Simulation summary

[HSE06] (11-20) rhombohedral TiLu2MgO6 surface [R-3], 8.1 Å slab: calculated minimum vertical band gap = 4.980 eV